When COOH* → CO₂* + H* on Ru(0001) precovered with 11.8 O/nm² (slab cell with a surface area of 1.02 nm²) is calculated with optB88-vdW//rev-vdW-DF2 (remark: the same calculation in rev-vdW-DF2 missed its lab check on clean surfaces' barriers), the barrier height from the adsorbed reactant to the transition state is 1.47 eV and the reverse reaction barrier with respect to separately adsorbed products is 1.71 eV.
When the reaction cyclo[CH2CH2CH2CH2CH2]* → cyclo[CH2CH2CH2CH2CH]* + H* on Si-terminated hexagonal MoSi2(10-11) is calculated with optB88-vdW//rev-vdW-DF2 (remark: the same calculation in rev-vdW-DF2 missed its lab check; the barrier may be too low, as DFT didn't follow the whole path), the barrier height from the adsorbed reactant to the transition state is 1.49 eV and the saddle-point energy with respect to the gaseous reactant is 0.96 eV.